Calculated properties

According to DFT (PBEsol), Zn4HfSn3O12 (space group P-1) has an incompressibility of 186 GPa. According to optB88-vdW, Si₇C (space group #115) ((001) in-plane biaxial strain of +0.5%) has a N(E) within ~0.2 eV of EF of 0.027 states/eV per atom, a strain-induced change in total energy of 0.522 meV atom⁻¹ and an average in-plane stress (σxx + σyy)/2 (tensile > 0) of 0.924 GPa. According to PET-MAD-S 1.6 (machine-learned potential), V₅Zn (space group #65) has a lowest optical phonon frequency at Γ (imaginary shown as negative) of 109.1 cm-1. At the PBEsol+SOC level, Ba₂IrZnO₆ (space group #225) ((001) in-plane biaxial strain of -1%) (remark: not the ground state) shows a magnetic moment of 0.2 μ_B/atom. At the WC level, CaY₂Al₉ (space group #166) shows a computed band gap Eg of 0.0 eV. At the hybrid DFT (HSE06) level, Ti₃VC₂Sb₂ (space group #156) (remark: doubtful: it includes the strain energy of another functional's geometry) shows an enthalpy of formation of -0.7 eV/atom. At the DFT (PBEsol) level, vanadium aluminum carbide MAX phase (space group #194) (+3% axial strain in the [11̄00] direction) shows a N(E) within ~0.2 eV of EF of 0.569 states/eV per atom, a strain-induced change in total energy of 10.20 meV atom⁻¹ and an axial stress under uniaxial loading (tensile positive) of 9.046 GPa. According to BEEF-vdW, Mg4Ga4P3N (space group I4mm) has a N(E) within ~0.4 eV of EF of 0.262 states/eV per atom.